With HSE06+D3, we obtain for LiTiO(AsO4) [C2/c] a volume of 10.9 Å³/atom.
With r²SCAN, we obtain for AgCd2GaSe2S2 [Cm] a r2SCAN λ_ep at a hole doping of 0.1 h⁺/atom of 0.40, an Allen–Dynes log-average phonon frequency (0.1 holes/atom, r2SCAN) of 4.9 meV, a superconducting critical temperature T_c at a hole doping of 0.1 per atom (anisotropic theory, r2SCAN) of 0.2 K and a SC transition temperature (r2SCAN, hole-doped, 0.1 h⁺/atom) of 0.2 K.
With r²SCAN+rVV10, we obtain for the (10-10) facet of WSbI [P63mc] a surface energy γ of 0.32 J m⁻².
Calculations on LaB3O6 [C2] with r²SCAN yield a net magnetic moment μ of 0.00 Bohr magnetons per atom.
With r²SCAN, we obtain for MgNb3O8 [P1] a formation energy per atom of -2.92 eV atom⁻¹.
With r²SCAN, we obtain for Mo2Tc5Ge2 [Cmcm] a net magnetic moment μ of 0.00 Bohr magnetons per atom.
With Boltzmann equation in PET-MAD, on a structure that the potential relaxed and DFT didn't, we obtain for ZnAl2O4 [Fd-3m] (temperature: 300) an average phonon thermal conductivity at 300 K from Boltzmann transport with an ML potential of 25.83 W m⁻¹ K⁻¹, a κ_L along the highest-κ_L direction (BTE, MLIP, 300 K) of 25.83 W m⁻¹ K⁻¹, a phonon thermal conductivity κ_ph in the direction where it is lowest, from the Boltzmann equation with an ML potential at 300 K of 25.83 W m⁻¹ K⁻¹, an anisotropy factor κ_lat(max)/κ_lat(min) at T = 300 K from the BTE with MLIP force constants of 1.00, a Tr(κ_L)/3 of the isotope-pure crystal at 300 K from the phonon Boltzmann equation with an ML interatomic potential of 26.61 W m⁻¹ K⁻¹ and an average phonon linewidth-to-frequency ratio at 300 K from the Boltzmann transport equation with a machine-learned interatomic potential of 0.85 %. Experiment gives ZnAl2O4 (Fd-3m) a thermal conductivity of 27.3 W/(m K) (ceramic, 97.0% dense, xenon flash).
Calculations on the (100) facet of PdPS [Pbcn] with r²SCAN+rVV10 yield a surface energy γ of 0.24 J m⁻².
With r²SCAN+U, we obtain for alpha-V2O5 [Pmmn] a static dielectric constant ε_0 of 16.0. As measured, V2O5 (Pmmn) has a static permittivity of 13.84.
Calculations on Co3RuB5 [Cm] with r²SCAN, with independent particles yield a 248 nm k value of the film of 2.21 and a real part of the film's complex refractive index at 248 nm of 2.39.
With HSE, we obtain for Gd3Ga5O12 [Ia-3d] a calculated band gap of 5.17 eV. As measured, it has a band gap of 5.7 eV (garnet, 298 K).
With vdW-DF-cx, we obtain for Os2AlSi2 [I4/mmm] a formation energy per atom of -0.37 eV atom⁻¹.
Calculations on Ga2(CN2)3 [R-3c] with HSE yield a volume of 11.5 Å³/atom.
Calculations on the (01-15) surface of La2YMg2 [R-3m] with r²SCAN yield a surface energy γ of 0.88 J m⁻².
With r²SCAN, we obtain for AlSiCN [Pmn21] a crystallographic density D_x of 3.24 g/cm3 and an E_coh of 6.08 eV atom⁻¹.
With r²SCAN, we obtain for K2Au [I4/mcm] a crystallographic density D_x of 3.76 g/cm3, an energy above the convex hull of competing phases of 37 meV atom⁻¹, an E_coh of 1.91 eV atom⁻¹ and a Fermi-level density of states of 0.42 per eV per atom.
Calculations on the (01-15) facet of ZnSi2S [R3m] with r²SCAN+rVV10 (remark: may be polar) yield a surface energy γ of 1.26 J m⁻².
Calculations on the (10-17) surface of SnPTe3 [R-3] with r²SCAN+rVV10 yield a surface energy γ of 0.20 J m⁻².
With r²SCAN, we obtain for RaTiO3 [R3m] a high-frequency dielectric constant ε_∞ (r2SCAN) of 4.89.
Calculations on HgSn3SbAs [P21/m] with r²SCAN+rVV10 yield a calculated band gap of 0.00 eV.
Calculations on MgAl2SiAs4 [Cmcm] with r²SCAN yield a lattice contribution to the thermal conductivity along a at 300 K (Boltzmann transport, r2SCAN functional) of 10.78 W m⁻¹ K⁻¹, a b-axis κ_l at T = 300 K obtained by solving the BTE with the r²SCAN functional of 9.72 W m⁻¹ K⁻¹, a lattice thermal conductivity along [001] at 300 K obtained by solving the BTE with r2SCAN force constants of 15.59 W m⁻¹ K⁻¹, a phonon mean free path at which the normalized cumulative κ_L reaches 0.5 (BTE with r2SCAN, T = 300 K) of 112.7 nm, a lattice contribution to the thermal conductivity at 300 K (directional average, single isotope per element, r2SCAN + BTE) of 12.08 W m⁻¹ K⁻¹ and a 4ph scattering rate Γ_4ph normalised by the total rate for heat-carrying modes at 300 K (BTE with r2SCAN force constants) of 12.0 %.
Calculations on Zn2AlPSe2 [Cmc21] (carriers: electrons) with PBEsol, with HSE06's band energies yield a mobility of electrons along the most favourable axis, calculated with full matrix elements of 790 cm²/Vs, an electron weighted mobility μ_w (mobility × DOS mass^(3/2)) of 50 cm²/Vs, an electron transport lifetime τ_tr of 73 fs, an absolute value of the Seebeck coefficient S at n = 10¹⁸ cm⁻³ (n-type, same model) of 230 μV K⁻¹, an acoustic phonon contribution to electron resistivity (to the nearest 5%) of 0.00 % and a conduction-band density-of-states mass from the HSE06 band structure of 0.16 mₑ.
With DD-r²SCANH with spin-orbit coupling, we obtain for BeAlAsTe [P3m1] a DD-r²SCANH E_g(min. direct) − E_g(fundamental) of 0.11 eV.
Calculations on the (314) facet of Sc4Rh3Ir [I4/mmm] with r²SCAN yield a surface energy γ of 2.04 J m⁻².
With r²SCAN+rVV10, we obtain for the (10-1) facet of Cs4Te3S3 [P21] an IP of 3.97 eV.
Calculations on AuVO3 [Fmmm] with r²SCAN yield a crystallographic density D_x of 6.34 g/cm3, an energy above the convex hull of competing phases of 73 meV atom⁻¹, an E_coh of 5.01 eV atom⁻¹ and a Fermi-level density of states of 0.05 per eV per atom.
Calculations on NaBa4Be2Zr2B6O18ICl2 [P42nm] with DD-r²SCANH with spin-orbit coupling yield a calculated band gap of 7.16 eV.
With r²SCAN+U, we obtain for KFePtO4 [P-1] a shear modulus of elasticity of 33 GPa and a Young's modulus of 86 GPa.
With r²SCAN, we obtain for Li2SrS2 [Pnma] (carriers: holes, per-atom: 0.1) a SC transition temperature (r2SCAN, hole-doped, 0.1 h⁺/atom) of 0.2 K, a superconducting critical temperature T_c at a hole doping of 0.1 per atom (anisotropic theory, r2SCAN) of 0.2 K, a r2SCAN λ_ep at a hole doping of 0.1 h⁺/atom of 0.33 and an Allen–Dynes log-average phonon frequency (0.1 holes/atom, r2SCAN) of 16.9 meV.
With r²SCAN, we obtain for SrAl12O19 [P63mc] a net magnetic moment μ of 0.00 Bohr magnetons per atom.
Calculations on the (2-1-11) facet of HfTa8Pt8AuGa9 [P31m] with r²SCAN (remark: may be polar) yield a surface energy γ of 2.03 J m⁻².
Calculations on TlGa3Al4I16 [P2] with Meep, on r²SCAN with the gap of HSE06 yield a wire-grid PER at 193 nm of 42.6 dB and a transmission of the wire grid at 193 nm of 29 %.